{"formula": "SrGe(BO3)2", "sg": "No. 148", "xc": "r2SCAN with independent particles and HSE06's gap", "Abbe number V_d": 68.0, "spread of the absorption onset energy E_onset between polarisations [eV]": 0.22, "high-frequency dielectric constant ε_∞ in the independent-particle approximation": 2.92, "theoretical maximum solar cell efficiency for a film 500 nm thick [%]": 0.0, "α at λ = 589 nm [per μm]": 0.00}